- NiSO₄ [Cmcm]: r²SCAN maximum atomic magnetic moment μ_max 1.68 Bohr magnetons, magnetization 0.00 T, energy change from FM to the most stable non-FM ordering -16.4 meV per magnetic atom; vs lab value: ordered moment = 2.1 μB (orthorhombic, for Ni, 4.2 K)
- Bi₃Ge₆MoO₁₈ [P3]: r²SCAN (remark: the magnetic order is undecided) maximum atomic magnetic moment μ_max 1.56 Bohr magnetons, magnetization 0.09 T, energy change from FM to the most stable non-FM ordering 0.0 meV per magnetic atom
- FeZrI₆ [P-31c]: r2SCAN+rVV10 maximum atomic magnetic moment μ_max 3.53 Bohr magnetons, magnetization 0.00 T, energy change from FM to the most stable non-FM ordering -2 meV per magnetic atom
- La3Sn [Pm-3m]: r²SCAN (remark: the magnetic order is undecided) maximum atomic magnetic moment μ_max 0.18 Bohr magnetons, magnetization 0.07 T, abs(P(E_F)) 8 %, energy change from FM to the most stable non-FM ordering 2 meV per magnetic atom
- Ce₂CoSb₄ [P-4m2]: r2SCAN+rVV10 maximum atomic magnetic moment μ_max 1.46 Bohr magnetons, magnetization 0.00 T, abs(P(E_F)) 0.00 %, energy change from FM to the most stable non-FM ordering -26 meV per magnetic atom
- layered perovskite Sr₂IrO₄: r²SCAN (remark: the magnetic order is undecided) maximum atomic magnetic moment μ_max 0.47 Bohr magnetons, magnetization 0.12 T, abs(P(E_F)) 81 %, energy change from FM to the most stable non-FM ordering 0.0 meV per magnetic atom; vs lab value: ordered moment = 0.3 μB (for Ir), saturation moment per atom = 0.02 μB (weak ferromagnetic moment from spin canting, approximate)
- CuGa₁₄AlO₂₄ [P1]: r²SCAN (remark: the magnetic order is undecided) maximum atomic magnetic moment μ_max 1.05 Bohr magnetons, magnetization 0.06 T, energy change from FM to the most stable non-FM ordering 0.0 meV per magnetic atom
- Co₄ZnSi₃ [R3]: r²SCAN maximum atomic magnetic moment μ_max 0.69 Bohr magnetons, magnetization 0.29 T, abs(P(E_F)) 44 %, energy change from FM to the most stable non-FM ordering 27 meV per magnetic atom
- Gd₁₅LuCu₁₆O₄₈ [R3]: HSE06 (remark: the magnetic order is undecided) maximum atomic magnetic moment μ_max 6.87 Bohr magnetons, magnetization 0.09 T
- KGdPdO₃ [C2/m]: r²SCAN maximum atomic magnetic moment μ_max 6.86 Bohr magnetons, magnetization 0.00 T, energy change from FM to the most stable non-FM ordering -2 meV per magnetic atom
- Ti₁₅WS₃₂ [R-3m]: r²SCAN (remark: the magnetic order is undecided) maximum atomic magnetic moment μ_max 0.43 Bohr magnetons, magnetization 0.01 T, abs(P(E_F)) 31 %, energy change from FM to the most stable non-FM ordering 3 meV per magnetic atom
- Ce₂GdSi₂ [P4/mbm]: r²SCAN (remark: the magnetic order is undecided) maximum atomic magnetic moment μ_max 7.31 Bohr magnetons, magnetization 0.92 T, abs(P(E_F)) 50 %
- Ca₇MnV₈O₁₆ [C2]: HSE06 maximum atomic magnetic moment μ_max 4.25 Bohr magnetons, magnetization 0.16 T, energy change from FM to the most stable non-FM ordering -140 meV per magnetic atom
- MoF3 [R-3c]: r²SCAN maximum atomic magnetic moment μ_max 1.68 Bohr magnetons, magnetization 0.00 T, energy change from FM to the most stable non-FM ordering -40 meV per magnetic atom; vs lab value: ordered moment = 3 μB (rhombohedral VF3 type, for Mo, approximate, neutron diffraction)
- FeZrF₆ [P-1]: r2SCAN+U maximum atomic magnetic moment μ_max 3.48 Bohr magnetons, magnetization 0.00 T, energy change from FM to the most stable non-FM ordering -1 meV per magnetic atom
- Mo₃Mn₃C [Fd-3m]: r²SCAN maximum atomic magnetic moment μ_max 3.10 Bohr magnetons, magnetization 0.37 T, abs(P(E_F)) 14 %